DFT results

With DFT-PBEsol, we obtain for Al4Ni3Rh in Im-3m a lowest zone-center optical phonon frequency (negative if imaginary) of 112.2 cm⁻¹, an EPC constant λ of 0.389 and an electron mean free path at 300 K of 9.061 nm. Calculations on Hf2SeTe5Zr in P3m1 with rVV10 yield a lowest zone-center optical phonon frequency (negative if imaginary) of 18.01 cm⁻¹.